Simulation summary

formula	system	method	remark	shortest adsorbate–surface Cl–Ga distance [angstrom]	shortest adsorbate–surface H–O distance [angstrom]
GaAs(110) with one OH on each top Ga and one H on each top As, with adsorbed HCl	coverage 0.74 per nm², reacted: split into Cl (on Ga) and OH2 (with OH from the surface, unbound), 1 Cl-H bond opened	r²SCAN+rVV10	the surface is metastable, as it has a lower form	2.20	0.96